Computed values

[PBE+D3] Sb8Te3S9, sheet (remark: doubtful: it includes the strain energy of another functional's geometry): mixing enthalpy ΔH_mix with respect to Sb2Te3 and Sb2S3 in the same 2D structure = 38.89 meV per atom